WTa10(100) surface (C2/m) (5.8 Å thick film) was studied in HSE06, where its work function equals 3.52 eV.
Within PBEsol, NiYSiN(100) surface (P4/nmm) (7.2 Å thick film) is found to have a work function of 3.64 eV.
Within PBEsol, MnHf2B2(101) surface (P4/mbm) (7.3 Å thick film) is found to have a work function of 3.69 eV.
Within r²SCAN+SOC, Zn5PdPt4(110) surface (P4/mmm) (8.0 Å thick film) is found to have a work function of 4.65 eV.